Calculated properties

AsSe₂ (C2, #5) / HSE06 / calculated electronic band gap 1.8 eV
Mg2HgSn3I12 (P-1) / HSE06 / calculated electronic band gap 1.8 eV
Zn₈Ge₆IrNbO₂₄ (P-1, #2), start: r²SCAN / GW (G0W0@r2SCAN) / calculated electronic band gap 2.6 eV
YAl3N4 (Pmc21), start: r²SCAN / GW (G0W0@r2SCAN) / calculated electronic band gap 4.3 eV
chalcopyrite BeCN₂ / HSE06 / calculated electronic band gap 5.2 eV
PbGe₅₁ (P1, #1) / r2SCANh / calculated electronic band gap 0.8 eV
SnGe₂Si (Pc, #7) / HSE06 / calculated electronic band gap 0.9 eV
FeAlN2 (P3m1) / r²SCAN / calculated electronic band gap 1.3 eV
Li₄MoO₅ (I4, #79) / r2SCAN+U / calculated electronic band gap 3.4 eV
Cu₂InGaS₄ (I-4, #82) / HSE06 / calculated electronic band gap 1.7 eV
Mg₂HgZn₂Se₅ (I-4m2, #119) / HSE06 / calculated electronic band gap 1.9 eV
Zr₃MnPd₁₂ (P4/mmm, #123) / r²SCAN / calculated electronic band gap 0.0 eV